| compound | system | method | remark | result |
|---|---|---|---|---|
| bare tungsten(110) | MoCl5 adsorbed on a full inhibitor layer of octylphosphonic acid (bound by OctPO3H2 → PC8H18O3* + ½ H2; 5.4 per nm²), less one molecule per cell,, 1.48 nm² cell | transition-state theory on optB88-vdW//r2SCAN+rVV10 | not checked against measurements; the adsorbed precursor is ionized, so this holds only at about one per cell; the reference layer relaxed to a lower form; with estimated vibrations | k$_{B}$ T² d ln k$_{des}$/dT for molecular desorption at 400 °C 1.48 eV; common logarithm of k$_{des}$ in s⁻¹ for the molecularly adsorbed species leaving intact at 250 °C 2.6; common logarithm of k$_{des}$ in s⁻¹ for the molecularly adsorbed species leaving intact at 400 °C 5.8; common logarithm of k$_{des}$ in s⁻¹ for the molecularly adsorbed species leaving intact at 550 °C 7.8 |
| a-HfO$_{2}$ (6.7 OH/nm²) | reaction O-H* + Y(MeCp)3 → O-Y(MeCp)2* + MeCpH (Y(MeCp)3 = tris(methylcyclopentadienyl)yttrium) at a full inhibitor layer of (dimethylamino)trimethylsilane (bound by SiMe3(NMe2) + H* → SiC3H9* + C2H7N; 2.5 per nm²), 1.19 nm² cell | r2SCAN+rVV10 | not checked against measurements; a surface atom is drawn up, over an unknown barrier; one patch of a glass that a learned potential made | reaction energy to the adsorbed products, relative to the separated reactants 1.07 eV; reaction energy including product desorption, relative to the separated reactants 1.77 eV |
| bare copper(111) | reaction [C5H7O2]* + Ru(chd)(CO)3 → [C5H7O2]Ru(chd)(CO)2* + CO (Ru(chd)(CO)3 = tricarbonyl(1,3-cyclohexadiene)ruthenium) at a full inhibitor layer of acetylacetone (enol) (bound by Hacac → C5H7O2* + ½ H2; 2.7 per nm²), 1.48 nm² cell | optB88-vdW//r2SCAN+rVV10 | not checked against measurements; a structure isn't fully relaxed; from a constrained structure, not a true saddle | ΔE‡ relative to the separated reactants 1.60 eV; activation energy E$_{a}$ referenced to the adsorbed state 2.09 eV |
| a-InGaZnO$_{4}$ (6.9 OH/nm²) | reaction O-H* + MoOCl4 → O-MoOCl3* + HCl, 1.16 nm² cell, gas at 10 Pa | transition-state theory on r2SCAN+rVV10 | this method missed its lab check on sticking probabilities; a higher saddle may lie on the way; an unconfirmed saddle; from a constrained structure, not a true saddle; includes a rearrangement of the surface; one patch of a glass that a learned potential made; other bonds change too; the adsorbed molecule has a nearly broken bond; the slab has a lower form; with estimated vibrations | log10 of net reaction events per site per second at 150 °C, disregarding competing reactions -5.9; log10 of net reaction events per site per second at 250 °C, disregarding competing reactions -2.1; log10 of net reaction events per site per second at 350 °C, disregarding competing reactions 0.4; log10 of net reaction events per site per second at 450 °C, disregarding competing reactions 2.2 |
| bare ruthenium (0001) vs. F-terminated amorphous Al$_{2}$O$_{3}$ (7.2 F per nm²) | initial uptake of (1-ethyl-1,4-cyclohexadiene)(ethylbenzene)ruthenium with no inhibitor, precursor at 10 Pa | transition-state theory on optB88-vdW//r2SCAN+rVV10 (no better than guessing on published processes) | r2SCAN+rVV10 missed its lab check on sticking probabilities; first steps on ideal surfaces, not a film's selectivity; one patch of a glass that a learned potential made; the limits are for a further step that takes 1 s or no time; the slab has a lower form; this approach missed its lab check on selectivity; uptake on Ru(0001) may be too high; uptake on fluorinated Al2O3 is rough | lower limit of the log₁₀ uptake-rate ratio, Ru(0001) to fluorinated Al$_{2}$O$_{3}$, at 150 °C 0.0; log10 uptake-rate ratio Ru(0001) / fluorinated Al$_{2}$O$_{3}$, upper limit, at 150 °C 10.1 |
| bare (100) face of TiN | reaction [C6H5N]H* + AlH3(NMe3) → [C6H5N]AlH2(NMe3)* + H2 (AlH3(NMe3) = trihydrido(trimethylamine)aluminium) at a full inhibitor layer of aniline (bound by aniline → C6H6N* + ½ H2; 4.5 per nm²), 1.78 nm² cell | rev-vdW-DF2//r2SCAN+rVV10 | not checked against measurements; its electronic state is in doubt | activation energy E$_{a}$ referenced to the adsorbed state 2.34 eV |
| a-SiO$_{2}$ (4.1 OH/nm²) | hydridodimethylaluminium adsorbed on a full inhibitor layer of (dimethylamino)trimethylsilane (bound by SiMe3(NMe2) + H* → SiC3H9* + C2H7N; 2.8 per nm²), 1.45 nm² cell | transition-state theory on HSE06-D3(BJ)//r2SCAN+rVV10 | not checked against measurements; one patch of a glass that a learned potential made; the slab has a lower form; with estimated vibrations | common logarithm of k$_{des}$ in s⁻¹ for the molecularly adsorbed species leaving intact at 150 °C 11.6 |
| 2×1 reconstruction of Si(100) with one OH and one H coadsorbed on each dimer and OH at the same end of every dimer in a row | reaction Si-H* + MoCl5 → Si-Cl* + MoHCl4, 1.18 nm² cell | r2SCAN+rVV10 | not checked against measurements | reaction energy to the adsorbed products, relative to the separated reactants -0.79 eV; reaction energy including product desorption, relative to the separated reactants -0.19 eV; desorption energy of the gaseous by-product 0.60 eV |